r2SCAN+rVV10 run on isolated V atom on a suspended pristine GaS monolayer, at the highest point of the minimum-energy path through the sheet finished: d_⊥ from the sheet mid-plane = 1.48 Å, q_Bader(V) = 1.01 e, atomic moment of vanadium by Hirshfeld analysis = 2.36 μ_B, net spin magnetization = 3 μ_B, shortest V-S distance = 2.36 Å, shortest V-Ga distance = 2.37 Å
r2SCAN+rVV10 run on lone Au atom on a free-standing graphene sheet with a 555777-type double vacancy, at the highest point of the minimum-energy path through the sheet finished: d_⊥ from the sheet mid-plane = 1.13 Å, q_Bader(Au) = 0.41 e, shortest Au-C distance = 2.04 Å, energy cost of deforming the sheet = 7.49 eV
r2SCAN+rVV10 run on one Mg atom on freestanding graphene containing a 55-77 Stone-Wales defect, at the highest point of the minimum-energy path through the sheet finished: d_⊥ from the sheet mid-plane = 0.33 Å, q_Bader(Mg) = 1.65 e, atomic moment of magnesium by Hirshfeld analysis = 0.06 μ_B, net spin magnetization = 0 μ_B, shortest Mg-C distance = 1.99 Å, energy cost of deforming the sheet = 7.87 eV
r2SCAN+rVV10 run on Ag adatom on a free-standing 1H-WSe2 monolayer with a V_Se2 column vacancy (top and bottom Se of the same column missing), adsorbed state, relaxed (remark: this method missed its lab check) finished: d_⊥ from the sheet mid-plane = 2.26 Å